Simulation summary

With r2SCAN, we obtain for ScWC₂ (R3̄m) a density of 9.46 g/cm³, an energy above competing phases of -18 meV/atom, a cohesive energy of 7.28 eV/atom and a states at Fermi level of 0.40 per eV per atom. Calculations on a (104̄)-oriented surface of Sc₆Co₂H (P2₁/c) (without spin polarization) with r2SCAN yield a work function of 3.52 eV.